Computed values

formula  space group  system  method  remark  result
Fe₆ScGe₆  P6/mmm  [11̄00]–[112̄0] shear strain: +2.25%  PBE  -  mean distance to the nearest neighbour 2.522 Å; shortest distance from Fe to its first shell of neighbours 2.481 Å; longest distance from Fe to its first shell of neighbours 2.665 Å
TaBiSr₂O₆  Pmm2  pressurized to 4 GPa  r2SCAN  doubtful  hole mass (harmonic mean over directions) 1.122 m_e